{"formula": "ordered ZrSi1.5Ge2.5", "sg": "R3m, No. 160", "xc": "PBE", "energy of formation [eV per atom]": 0.16}
{"formula": "Li4AgInSn2", "sg": "R-3m, No. 166", "xc": "PBEsol", "energy of formation [eV per atom]": -0.34}
{"formula": "RhFeCoSi", "sg": "F-43m, No. 216", "xc": "LDA", "energy of formation [eV per atom]": -0.34}
{"formula": "SnTi3C2Ge2", "sg": "P3m1, No. 156", "xc": "PBE", "energy of formation [eV per atom]": 0.21}